{"compound": "non-crystalline Ga-Zn oxide of metal composition Ga:Zn = 2:1", "system": "O atom (neighbours Ga at 1.83 Å (which has 3 O), Zn at 1.90 Å (4 O), Zn at 1.97 Å (4 O); 1.8 Å from the defect) at an O vacancy with one H 3.5 Å away (charge -1; as H on metal; the missing O was bonded to 2 Ga and 1 Zn; the metals nearest to the vacant site are Ga at 1.3 Å, Ga at 1.8 Å, Zn at 2.1 Å, Ga at 3.2 Å and Ga at 3.5 Å)", "method": "r2SCAN meta-GGA", "remark": "such values missed their lab check; a learned potential made the glass; metals trap two of the electrons", "¹⁷O NMR quadrupolar coupling parameter C_Q [MHz]": 3.84, "quadrupole asymmetry parameter η": 0.24}
{"compound": "amorphous In-Zn oxide (In:Zn = 1:3)", "system": "O atom (bonded to 1 In and 2 Zn; 2.77 Å from the defect) at interstitial H (charge -1; as a hydroxyl; nearest metals In at 2.4 Å, In at 2.5 Å, Zn at 2.6 Å, Zn at 2.8 Å and In at 3.0 Å)", "method": "LAK on r2SCAN geometries", "remark": "such values missed their lab check; a learned potential made the glass; it may ionize in a larger cell; metals trap two of the electrons, and in HSE06 such forms are almost never as stable as charge +1", "¹⁷O NMR quadrupolar coupling parameter C_Q [MHz]": -2.40}
{"compound": "non-crystalline Ga-Zn oxide of metal composition Ga:Zn = 1:1", "system": "O atom (bonded to 1 Ga and 2 Zn; 2.97 Å from the defect) at interstitial H (charge -1; as H on metal; nearest metals Zn at 1.7 Å, Zn at 1.7 Å, Ga at 2.6 Å, Ga at 3.0 Å and Zn at 3.4 Å)", "method": "LAK on r2SCAN geometries", "remark": "such values missed their lab check; a learned potential made the glass; the structure isn't a minimum in HSE06; usually not the lowest form at this charge", "¹⁷O NMR quadrupolar coupling parameter C_Q [MHz]": 4.90}
{"compound": "non-crystalline Ga-Zn oxide of metal composition Ga:Zn = 5:1", "system": "O atom (bonded to 2 Ga and 1 Zn; 2.86 Å from the defect) at an O vacancy holding one H (charge +1; as H on metal; the missing O was bonded to 3 Ga; nearest metals Ga at 1.9 Å, Ga at 2.0 Å, Ga at 2.1 Å, Ga at 3.0 Å and Ga at 3.5 Å)", "method": "LAK on r2SCAN geometries", "remark": "such values missed their lab check; a learned potential made the glass", "¹⁷O NMR quadrupolar coupling parameter C_Q [MHz]": 5.48}
{"compound": "amorphous In-Ga-Zn oxide (In:Ga:Zn = 2:1:2)", "system": "O atom (bonded to 1 In, 1 Ga and 1 Zn; to 1 In and 2 Zn without the defect; 3.28 Å from the defect) at an O vacancy (charge 0; the missing O was bonded to 2 In and 1 Ga; nearest metals In at 1.5 Å, In at 2.0 Å, Ga at 2.1 Å, Ga at 3.2 Å and Zn at 3.4 Å)", "method": "HSE06 on r2SCAN geometries", "remark": "such values missed their lab check; a learned potential made the glass", "¹⁷O NMR quadrupolar coupling parameter C_Q [MHz]": 3.74}
{"compound": "amorphous phase of In-Ga-Zn-O with 1:1:2 cation stoichiometry", "system": "O atom (bonded to 2 In and 2 Zn; 2.94 Å from the defect) at an O vacancy (charge +2; the missing O was bonded to 4 In; nearest metals In at 2.3 Å, In at 2.4 Å, In at 2.4 Å, Zn at 2.8 Å and In at 3.3 Å)", "method": "HSE06 on r2SCAN geometries", "remark": "such values missed their lab check; a learned potential made the glass; includes a lasting rearrangement of the glass", "¹⁷O NMR quadrupolar coupling parameter C_Q [MHz]": -3.17}
{"compound": "non-crystalline In-Ga oxide of metal composition In:Ga = 1:5", "system": "O atom (bonded to 3 Ga; 2.92 Å from the defect) at interstitial H (charge -1; as a hydroxyl; nearest metals Ga at 2.4 Å, Ga at 2.6 Å, Ga at 2.7 Å, Ga at 2.7 Å and Ga at 2.8 Å)", "method": "LAK on r2SCAN geometries", "remark": "such values missed their lab check; a learned potential made the glass; metals trap two of the electrons, and in HSE06 such forms are almost never as stable as charge +1; the sign means little, as η is near 1", "¹⁷O NMR quadrupolar coupling parameter C_Q [MHz]": -5.09}
{"compound": "non-crystalline In-Ga oxide of metal composition In:Ga = 1:2", "system": "O atom (bonded to 1 In and 2 Ga; 2.95 Å from the defect) at an O vacancy holding one H (charge -1; as H on metal; the missing O was bonded to 1 In and 2 Ga; nearest metals Ga at 1.7 Å, Ga at 1.9 Å, In at 2.2 Å, In at 3.2 Å and Ga at 3.5 Å)", "method": "LAK on r2SCAN geometries", "remark": "such values missed their lab check; a learned potential made the glass; the structure isn't a minimum in HSE06; metals trap two of the electrons, and in HSE06 such forms are almost never as stable as charge +1", "¹⁷O NMR quadrupolar coupling parameter C_Q [MHz]": 5.57}